Compound	Symmetry	Case	Theory	Remark	net magnetization [μB per atom]
CrMoC2	R-3m	-1% biaxial strain in the (0001) plane	PBE	-	0.43
CuGe2HfO5	P3m1	-	rVV10	-	0.02
Ti3Mn3InAs	Amm2	-	r2SCAN	doubtful	0.72
CoAg2Cu5	P3m1	uniaxial strain ε = -2.25% along [1-100]	WC	-	0.20